Calculations on W3MoS8 (space group No. 187) with r2SCAN+rVV10 yield a pressure derivative of the band gap of -32.1 meV/GPa, a theoretical dE_g/d ln V of 1.32 eV, a theoretical aV (lowest direct gap) of -0.82 eV and a bulk modulus of 41.2 GPa. Calculations on MnSc3N4 (space group No. 65) with DFT (r2SCAN) yield a max. atomic-sphere spin moment ms of 3.34 Bohr magnetons.